La3MoAs5 (P4212) by r²SCAN+rVV10 → density 6.31 g/cm³, energy above competing phases 120 meV/atom, cohesive energy 4.98 eV/atom, states at Fermi level 0.11 per eV per atom
orthorhombic Fe5LaP3 (No. 62) by DFT (r2SCAN) → density 6.63 g/cm³, energy above competing phases 79 meV/atom, cohesive energy 4.71 eV/atom, states at Fermi level 0.47 per eV per atom